HSE06 gives tetragonal Cs₃AuI₂ (I4/mmm, #139) an electron effective mass m* of 0.55 m₀.